DFT-r2SCAN run on eakerite (Ca₂Al₂SnSi₆O₁₈(OH)₂·2H₂O) finished: average electron effective mass = 0.56 m₀
DFT-r2SCAN run on tetragonal ordered Hf₀.₅Zr₀.₅TaSn (I4mm, No. 107) finished: shear modulus μ = 43.2 GPa, E = 118 GPa, Poisson's ratio ν = 0.36, theoretical density = 11.5 g/cm3, B = 139 GPa, universal elastic anisotropy index = 7.8
DFT-r2SCAN run on V2Ni6Cu (P42/mnm) finished: volume-normalized absorption cross section of a small nanosphere in water (400–700 nm) = 7.7 μm²/μm³, volume-normalized absorption cross section of a small nanosphere in water (700–1350 nm) = 2.7 μm²/μm³
DFT-HSE06 run on orthorhombic AlSe₂H (Pma2, No. 28) finished: calculated band gap E_g = 3.80 eV